Computed values

- Si2CGe in P3m1, neutral Ge-on-Si antisite (site 1 of 6), 36-atom cell: GFN1-xTB (tight binding) DOS within ~0.4 eV of E_F 0.114 states/eV per atom
- NbWSe4 in P-6m2, neutral Se vacancy defect (next to 3 Nb), 24-atom cell: rev-vdW-DF2 DOS within ~0.4 eV of E_F 0.248 states/eV per atom